DFT results

Compound & Case & Theory & Lowest Wiberg bond order from titanium to the ligand's P-bound O & Maximal Wiberg bond index from Ti to a ligand phosphoryl O atom & Wiberg index W_Ti–OH & Titanium–water Wiberg bond order (WBO) \\
\hline
[Ti(HPO$_4$)$_2$(OH)$_2$(H$_2$O)]²⁻ dianion in the aqueous phase & distorted octahedral, singlet, ligand bound by 3 phosphoryl O, protonated at phosphoryl O ×2; ligand, in any protonation state: phosphate & ωB97M-V/SMD//B3LYP-D4 with no outer waters & 0.43 & 0.72 & 1.00 & 0.20 \\